[ωB97X-D3(BJ)] post-reaction complex of the abstraction ReCl5 + H → ReCl4 + HCl in the gas phase, quartet PES: Re-Cl distance (bond that the reaction breaks) = 2.58 Å, Re-Cl Mayer bond order (bond that the reaction breaks) = 0.40, H-Cl distance (bond that the reaction forms) = 1.29 Å, H-Cl Mayer bond order (bond that the reaction forms) = 0.93